{"formula": "monoclinic ZrO2", "sg": "P21/c", "case": "C on O's site next to Y on Zr's site, charge +3, on the O site with 3 Zr at 2.05 to 2.16 Å, atom: O with 1 C at 1.30 Å, 2 Zr at 2.27 to 2.57 Å and 1 Y at 2.29 Å, 1.3 Å from the defect", "xc": "HSE06 ΔSCF on r2SCAN geometries", "remark": "such values missed their lab check", "core-level O 1s binding-energy shift (relative to the same site in the perfect crystal) [eV]": 3.77, "core-level O 1s binding-energy shift (relative to the mean over O's sites in the perfect crystal) [eV]": 3.52}
{"formula": "HfO2/SiO2 (La-doped) on Si(001)", "case": "O atom (bonded to 1 P at 1.65 Å and 1 Si at 1.66 Å with an angle of 147°; bonded to the added P; at the Si/SiO2 interface at the channel's lower face) at a Si dangling bond (backed by two Si and one O) with P in place of the Si (charge 0; 0.3 Å into the Si from the Si/SiO2 interface at the channel's lower face) in a stack", "xc": "r2SCAN ΔSCF on HSE06 geometries", "remark": "atoms' shifts narrowly missed their lab check; one small model of the interface", "core-level O 1s binding-energy shift (relative to the mean line inside the amorphous SiO2 on the channel's upper face without the defect) [eV]": -1.08}
{"formula": "amorphous mixed oxide of indium, gallium and zinc in the atomic proportions 3:2:1", "case": "O atom (neighbours Ga at 1.90 Å (which has 4 O), Ga at 1.95 Å (5 O), In at 2.07 Å (6 O)), undefected host, quenched structure no. 3", "xc": "r2SCAN ΔSCF", "remark": "not checked against measurements; a learned potential made the glass", "core-level O 1s binding-energy shift (relative to its element's mean in the defect-free film) [eV]": -0.44}
{"formula": "gaseous ethanol (EtOH)", "case": "O atom (bonded to H and C), gas phase, single molecule", "xc": "CCSD(T) with a fixed core hole on r2SCAN+rVV10 geometries", "core-level O 1s binding-energy shift (relative to O bonded to 2 H in gaseous H2O) [eV]": -1.05}
{"formula": "amorphous InGaO_x (In/Ga = 2/1)", "case": "O atom (neighbours Ga at 2.10 Å (which has 5 O), In at 2.13 Å (6 O), In at 2.15 Å (6 O), In at 2.22 Å (6 O)), undefected host, quenched structure no. 5", "xc": "LAK ΔSCF on r2SCAN geometries", "remark": "not checked against measurements; a learned potential made the glass", "core-level O 1s binding-energy shift (relative to its element's mean in the defect-free film) [eV]": -0.28}
{"formula": "amorphous GaZnO_x (Ga/Zn = 1/2)", "case": "O atom (neighbours Zn at 1.91 Å (which has 4 O), Zn at 1.91 Å (4 O), Zn at 1.95 Å (4 O)), undefected host, quenched structure no. 4", "xc": "r2SCAN ΔSCF", "remark": "not checked against measurements; a learned potential made the glass", "core-level O 1s binding-energy shift (relative to its element's mean in the defect-free film) [eV]": -0.82}
{"formula": "all-amorphous HfO2-on-Al2O3 stack", "case": "O atom (bonded to 3 Al at 1.79 to 2.19 Å and 1 Hf at 2.34 Å; 2.4 Å from the defect's centre; 1.5 Å into the amorphous Al2O3 from the interface) at an O vacancy (charge +2; 0.3 Å into the amorphous Al2O3 from the interface) in a stack", "xc": "HSE06 ΔSCF", "remark": "atoms' shifts narrowly missed their lab check; one small model of the interface; includes a wider rearrangement of the stack; atoms move off their sites; the defect has rebonded away from its first site", "core-level O 1s binding-energy shift (relative to the mean line inside the amorphous Al2O3 without the defect) [eV]": 0.82}
{"formula": "amorphous In-Ga-Zn oxide (In:Ga:Zn = 4:1:1)", "case": "O atom (neighbours Ga at 1.83 Å (which has 4 O), Zn at 1.95 Å (4 O), In at 2.08 Å (6 O); 1.52 Å from the defect) at an O vacancy (charge +2; the missing O was bonded to 2 In and 1 Ga; nearest metals Ga at 2.2 Å, In at 2.3 Å, In at 2.4 Å, Zn at 3.0 Å and In at 3.0 Å)", "xc": "LAK ΔSCF on r2SCAN geometries", "remark": "not checked against measurements; a learned potential made the glass; includes a lasting rearrangement of the glass; without the cell's charged background, about 0.2 eV higher per unit of positive charge", "core-level O 1s binding-energy shift (relative to its element's mean in the defect-free film) [eV]": 0.51}